First-principles data

compound	symmetry	method	result
orthorhombic BaAg4Si2	#65	r2SCAN	average Bader charge of Ba 1.25 e; average Bader charge of Ag -0.18 e; average Bader charge of Si -0.26 e
monoclinic Cs2PuI4Cl2	#12	r2SCAN+U	average Bader charge of Cs 0.86 e; average Bader charge of Pu 2.02 e; average Bader charge of I -0.59 e; average Bader charge of Cl -0.68 e